| formula | system | method | remark | result |
|---|---|---|---|---|
| substrate-free Hf$_{0.5}$Zr$_{0.5}$O$_2$ film with a thickness of 4 cation layers, cut parallel to the (011) plane of the polar Pca21 crystal | polar axis c, Hf and Zr in alternate planes, 1×2 cell, with 1 × (O²⁻ added on the positive face and O²⁻ taken off on the negative face) per 75 Å² cell, faces named by its polarization as cut | r2SCAN on r2SCAN+rVV10 geometries | not checked against measurements; the film left that phase as it relaxed, and what it became depends on the search | excess energy per surface area (mean of both faces, relative to the crystal) 1.489 J/m²; energy relative to the bulk monoclinic (P21/c) phase 925.4 meV per cation; energy change from the bare film (per pair of charges put on the faces, negative if favorable) -2.708 eV; vacuum level at the polarization's positive face minus that at its negative face 0.74 eV |
| a free-standing (111) film of 4 cation layers cut from polar orthorhombic (Pca21) ZrO2 | polar axis c, bare | r2SCAN on r2SCAN+rVV10 geometries | not checked against measurements; includes the effect of the field from its faces' net charge | excess energy per surface area (mean of both faces, relative to the crystal) 1.319 J/m²; energy relative to the bulk monoclinic (P21/c) phase 520.9 meV per cation |
| substrate-free HfO$_2$ film with a thickness of 6 cation layers, cut parallel to the (001) plane of the polar Pca21 crystal | polar c axis, in-plane lattice parameters relaxed, as-cut surface areas, clean surfaces, faces labeled by the as-cut polarization | HSE06 on r2SCAN+rVV10 geometries | not checked against measurements; the film left that phase as it relaxed, and what it became depends on the search | excess energy per surface area (mean of both faces, relative to the crystal) 1.141 J/m²; energy relative to the bulk monoclinic (P21/c) phase 383.4 meV per cation; vacuum level at the polarization's positive face minus that at its negative face 0.00 eV |